## Ag2ZnSiSe4 [I-4], at 300 K
DFT-r2SCAN results
cubic anharmonic force as a percentage of the harmonic force at classical thermal displacements: 22
percentage contribution of four-phonon processes to the scattering of heat-carrying phonons: 32
percentage contribution of tunneling to thermal conductivity: 24

## BaB4Se7 [Pmn2_1], absolute temperature 600 K
DFT-r2SCAN results
cubic anharmonic force as a percentage of the harmonic force at classical thermal displacements: 21
percentage contribution of four-phonon processes to the scattering of heat-carrying phonons: 12
percentage contribution of tunneling to thermal conductivity: 14